Simulation summary

α-cristobalite SiO2(101) with 4.9 single silanols per nm², N atom (in C6H18N3O3Zr; bonded to 2 C and Zr; one of 3 alike) of the adsorbed product of the step O-Zr(NMe2)3* + O3 → O-Zr(NMe2)2(NMeCH2-OOOH)* (earlier: Zr(NMe2)4 binds at O-H and loses NMe2 as HNMe2), coverage 0.61 per nm² | r²SCAN ΔSCF on r²SCAN+rVV10 geometries (remark: not checked against measurements; the product may have lower forms) | change in N 1s binding energy from that of N bonded to 2 C and Zr in tetrakis(dimethylamino)zirconium vapour 0.50 eV | ΔEB(N 1s), initial-state part (vs. N bound to 2 C and Zr in gas-phase Zr(NMe2)4) 0.93 eV | ΔEFS(N 1s) relative to N bonded to 2 C and Zr in gaseous Zr(NMe2)4 -0.43 eV
free-standing GeO2(101) thin film (rutile, P42/mnm, 6 cation layers), 2×1 supercell, 6 H2O adsorbed on each surface per 46 Å² cell | one-shot HSE06 on r²SCAN+rVV10 orbitals and geometries (remark: not checked against measurements; some molecules are loosely bound and turn easily; sensitive to the arrangement of H) | ionization energy shift with respect to the bare film (referenced to the bulk band edge, average of both faces) -1.48 eV
O interstitial near the Si(001) interface with Al2O3, 5.2 Å into the amorphous Al2O3 from interface 2, the lower (001) face of Si against Al2O3, bonded to 2 Al + 1 O at charge 0, bonded to 3 Al at charge -2 | DFT (r2SCAN) (remark: one site in one model; shallow levels aren't counted; its depth differs with its charge) | equilibrium charge state for any Fermi level position in the Si gap -2 e
diamond(100)-(2×1), with one H on each dimer atom, after replacing 15.8 H per nm² by F, removal of one surface atom as CF2(g), surface unit cell of 1.01 nm² | r²SCAN+rVV10 (remark: not checked against measurements; an upper bound) | removal energy at the easiest site found, with any ligands taken from the surface 8.43 eV